{"formula": "splitting of CH3CH(C)OH* into co-products CH3CHC* and OH* on the (0001) face of cobalt", "xc": "optB88-vdW//rev-vdW-DF2", "remark": "not checked against measurements", "reaction energy relative to isolated adsorbed species, without coadsorbate interactions [eV]": -0.74}
{"formula": "Cl-terminated Si(100)-(2×1), one Cl per dimer atom", "case": "etch step (*Si)SiCl3 + *Si-Cl → *Si-*Si + SiCl4(g) (SiCl4 leaving, with a neighbour's Cl; once the site has reacted with 2 Cl2), lateral cell area of 1.18 nm²", "xc": "rev-vdW-DF2//r²SCAN+rVV10", "remark": "r2SCAN+rVV10 missed its lab check on desorption; includes the strain of a crowded layer", "ΔE_rxn including desorption of the products [eV]": -0.60}
{"formula": "H-covered AlN(0001)-2×2 with N adatoms", "case": "reaction Mg(C5H5)2(g) + H* → MgC5H5* + C5H6(g) (exchange with a surface group; the molecule's C atom bonds to the surface group's H atom, and the rest of the molecule stays on the surface) at a surface N adatom, 1.00 nm² cell", "xc": "RPBE//r²SCAN+rVV10", "remark": "not checked against measurements", "net reaction energy including product desorption, from separated reactants to separated products [eV]": 0.60, "ΔE_rxn from the separated reactants to the adsorbed products, prior to desorption [eV]": 1.12, "product desorption energy [eV]": -0.51}
{"formula": "surface reaction NH3* + Cl* ⟶ NH2* + HCl* on the Ni(111) slab", "xc": "RPBE//rev-vdW-DF2", "remark": "not checked against measurements", "reaction energy relative to isolated adsorbed species, without coadsorbate interactions [eV]": 1.63}
{"formula": "clean (110) facet of W", "case": "reaction [C4H12NSi]* + MoCp2H2 → H* + [C4H12NSi]MoH(C5H5)2* (MoCp2H2 = bis(cyclopentadienyl)dihydridomolybdenum) at a full inhibitor layer of bis(dimethylamino)dimethylsilane (bound by SiMe2(NMe2)2 → SiC4H12N* + C2H6N*; 1.3 per nm²), lateral cell area: 1.48 nm²", "xc": "optB88-vdW//r²SCAN+rVV10", "remark": "not checked against measurements; other bonds change too", "reaction energy to the adsorbed products, relative to the separated reactants [eV]": 0.22}
{"formula": "decomposition of adsorbed CHCC to adsorbed CHC and adsorbed atomic carbon on the Ir(211) surface", "xc": "r²SCAN+rVV10//rev-vdW-DF2", "remark": "not checked against measurements", "reaction energy relative to isolated adsorbed species, without coadsorbate interactions [eV]": -0.83}
{"formula": "bare amorphous HfO2", "case": "etch step *OH + *OH → *O + H2O(g) (H2O forming from OH and a neighbouring OH; once the site has reacted with 2 HCl), 1.19 nm² cell", "xc": "rev-vdW-DF2//r²SCAN+rVV10", "remark": "not checked against measurements; one patch of a glass that a learned potential made; the initial surface may have a lower form", "ΔE_rxn including desorption of the products [eV]": 1.93, "reaction energy to the adsorbed products, before desorption [eV]": 0.77}
{"formula": "Ti(HCl)(NH)Cl* formation from Ti(NH2)Cl2* on N/Ti-terminated TiN(100)", "xc": "RPBE//rev-vdW-DF2", "remark": "this method puts whole depositions too far uphill", "reaction energy relative to isolated adsorbed species, without coadsorbate interactions [eV]": 2.25}
{"formula": "a-SiO2 slab with 4.1 surface OH per nm²", "case": "reaction [C6H4N3]* + MoCl5 → Cl* + [C6H4N3]MoCl4 at a full inhibitor layer of benzotriazole (bound by benzotriazole + OH* → C6H4N3* + H2O; 2.1 per nm²), less one molecule per cell,, lateral cell area: 1.45 nm²", "xc": "r²SCAN+rVV10", "remark": "not checked against measurements; one patch of a glass that a learned potential made; the reference layer relaxed to a lower form; the slab has a lower form", "reaction energy to the adsorbed products, relative to the separated reactants [eV]": -0.48, "net reaction energy with reactants and products at infinite separation [eV]": 0.59}
{"formula": "the reaction CH2CH* → CH2C* + H* on Al-terminated θ-CuAl2(001)", "xc": "rev-vdW-DF2", "remark": "not checked against measurements", "reaction energy relative to isolated adsorbed species, without coadsorbate interactions [eV]": 0.88}
{"formula": "F-terminated Si0.5Ge0.5(100)-(2×1) surface with one F per dimer atom", "case": "etch step (*Ge)(*GeF)(*Si)SiF + F2(g) → (*Ge)(*Si)SiF2 + *GeF2 (F2 breaking the Si-Ge dimer bond), reactant-state bonds at one Si centre: r(Si–F) = 1.59 Å, r(Si–Si) = 2.36 Å, r(Si–Ge) = 2.39/2.47 Å, cell area = 1.22 nm²", "xc": "RPBE//r²SCAN+rVV10", "remark": "not checked against measurements; one random arrangement of the alloy", "reaction energy with the separated reactants as the zero of energy [eV]": -6.59}
{"formula": "dissociation of adsorbed CHCHCHCHCHO into adsorbed CHCHCCHCHO and H on Cu(111)", "xc": "optB88-vdW//rev-vdW-DF2", "remark": "not checked against measurements", "reaction energy relative to isolated adsorbed species, without coadsorbate interactions [eV]": 0.48}
{"formula": "dissociation of adsorbed CH3NHCH into adsorbed CH3NHC and an adsorbed H atom on Si-terminated MnP-type RhSi(011) (axes b < a < c)", "xc": "optB88-vdW//rev-vdW-DF2", "remark": "not checked against measurements", "reaction energy relative to isolated adsorbed species, without coadsorbate interactions [eV]": 0.53}
{"formula": "cyclo[CH(SiCl2)CHCHCHCH]* → cyclo[CH(SiCl)CHCHCHCH]* + Cl* on Si-terminated tetragonal MoSi2(112)", "xc": "r²SCAN+rVV10//rev-vdW-DF2", "remark": "not checked against measurements; the surface itself rearranges", "reaction energy relative to isolated adsorbed species, without coadsorbate interactions [eV]": -0.05}
{"formula": "the reaction Pt(MeCp)(CH3)3* → Pt(cyclo[C(CH2)CHCHCHCH])(CH3)3* + H* on Si-terminated PtSi(011) (axes b < a < c)", "xc": "RPBE//rev-vdW-DF2", "remark": "this method puts whole depositions too far uphill; a pose with a barely broken bond is lower", "reaction energy relative to isolated adsorbed species, without coadsorbate interactions [eV]": -0.75}
{"formula": "dissociation of adsorbed SiH3F into adsorbed SiH3 and F on Mo(111)", "xc": "RPBE//rev-vdW-DF2", "remark": "not checked against measurements", "reaction energy relative to isolated adsorbed species, without coadsorbate interactions [eV]": -1.50}